DFT results

At the HSE06 on r2SCAN geometries level, an H atom (of a hydroxyl; nearest O at 1.017 and 1.54 Å; its O has Ga at 1.84 Å (which has 4 O), Ga at 1.99 Å (3 O)) at interstitial H (charge -1; as a hydroxyl; nearest metals Ga at 2.4 Å, Ga at 2.4 Å, Zn at 2.5 Å, In at 3.1 Å and In at 3.2 Å) in a-InGaZnO₄ (cooling rate 3 K/ps) (remark: such values missed their lab check, which had only other elements; a learned potential made the glass; metals trap two of the electrons, and in HSE06 such forms are almost never as stable as charge +1; includes a lasting rearrangement of the glass) shows a ²H NMR quadrupolar coupling parameter C_Q of 0.160 MHz and a quadrupolar asymmetry parameter ηQ of 0.10. According to CCSD(T)//PBE0-D3(BJ), the gas-phase reaction BiCl2(OSiMe3) → BiCl2 + OSiMe3 (remark: not checked against measurements) has a reaction enthalpy for bond cleavage at 298 K of 332.5 kJ mol⁻¹. According to r2SCAN+rVV10//rev-vdW-DF2, Ru(cyclo[C(CHCH₃)CHCHCHCH])* dissociation on Al-terminated RuAl(100) (forming Ru* + cyclo[C(CHCH₃)CHCHCHCH]*) (remark: the same calculation in rev-vdW-DF2 missed its lab check; DFT didn't follow the whole path; the saddle is mainly another motion than the bond's breaking) has a barrier height from the adsorbed reactant to the transition state of 1.31 eV. At the rev-vdW-DF2 level, one V atom on free-standing monolayer 1H-TaS2 with one Ta vacancy (where it lands) (remark: the same calculation in r2SCAN+rVV10 missed its lab check) shows a distance from the sheet's mid-plane of 0.00 Å. At the RPBE on rescaled PBEsol geometries level, an isolated [110] wire in vacuum, 0.66 nm in diameter, of CoAl (cobalt aluminide) in Pm-3m (periodic Al₆Co₆ cell of 12 atoms, current parallel to the wire, at 300 K) (remark: not checked against measurements) shows a ballistic conductance at -0.2 eV relative to the Fermi level of 4.51 G₀, a ballistic conductance at -0.1 eV relative to the Fermi level of 3.46 G₀, a ballistic conductance at +0.1 eV relative to the Fermi level of 3.21 G₀ and a ballistic conductance at +0.2 eV relative to the Fermi level of 2.90 G₀. According to r2SCAN+rVV10//rev-vdW-DF2, CH₄ adsorbed on the Co (0001) facet (remark: the same calculation in rev-vdW-DF2 missed its lab check on binding energies) has a harmonic ΔG_ads at 200 °C, 10 Pa of 0.64 eV, a harmonic ΔG_ads at 300 °C, 10 Pa of 0.79 eV and a harmonic ΔG_ads at 400 °C, 10 Pa of 0.93 eV. According to LAK on r2SCAN geometries, an O atom (bonded to 4 In at 2.16 to 2.34 Å) in In₂O₃ in the amorphous state (no defects, quench #3) (remark: such values missed their lab check; a learned potential made the glass) has a ¹⁷O QCC (C_Q) of 2.15 MHz. According to r2SCAN+rVV10, the reaction O-H* + Ru(EtCp)2 → O-Ru(EtCp)* + EtCpH (Ru(EtCp)2 = bis(ethylcyclopentadienyl)ruthenium) at a full inhibitor layer of aniline (bound by aniline + OH* → C6H6N* + H2O; 3.9 per nm²), less one molecule per cell, on amorphous Ta₂O₅ film surface with an areal OH density of 4.7/nm² (surface cell area 1.27 nm²) (remark: not checked against measurements; crowded by its periodic images; from a constrained structure, not a true saddle; one patch of a glass that a learned potential made; the slab has a lower form) has an activation barrier from the adsorbed state of 1.10 eV. At the scalar-relativistic MP2 level, an isolated Ca⁰–Mn⁰ atom pair (lowest electronic state found, relative to the separated-atom limit) (remark: not checked against measurements) shows an interaction energy at a separation of 0.6 Å of 534.1 eV, an interaction energy at a separation of 0.7 Å of 289.3 eV, an interaction energy at a separation of 0.8 Å of 166.5 eV, an interaction energy at a separation of 0.9 Å of 102.5 eV, an interaction energy at a separation of 1 Å of 64.37 eV and an interaction energy at a separation of 1.1 Å of 39.94 eV. According to LAK on r2SCAN geometries, a Zn atom (bonded to 4 O; 3.90 Å from the defect) at an O vacancy (charge 0; the missing O was bonded to 1 Ga and 3 Zn; nearest metals Zn at 2.1 Å, Zn at 2.1 Å, Zn at 2.5 Å, Ga at 2.6 Å and Ga at 3.1 Å) in amorphous In-Ga-Zn oxide (In:Ga:Zn = 1:3:6) (remark: such values missed their lab check; a learned potential made the glass; the sign means little, as η is near 1) has a nuclear quadrupole coupling constant C_Q of ⁶⁷Zn of 16.2 MHz. At the r2SCAN + T-matrix and Boltzmann transport level, Zr_C in 4H-silicon carbide in P6₃mc (zirconium shifted off the quasicubic carbon position in the 4H phase, net charge +1, 1 unpaired electron, scattering by free carriers omitted, mean over crystal directions) (remark: this method missed its lab check on dopants that give free carriers; the defect's scattering is probably a little low; leaves out scattering by the defect's spin or reorientation; rough, as it's largely extrapolated to long waves) shows a phonon thermal conductivity at 300 K and a defect density of 1 × 10²¹ cm⁻³ of 50.0 W/m·K. At the DFT-r2SCAN level, the Al-rich antiphase boundary on (1 0 0) with displacement vector 1/2[1 -1 0] in L12 Al3Sc (remark: not checked against measurements) shows an antiphase domain boundary energy at the elemental aluminum chemical potential of 0.374 J m⁻².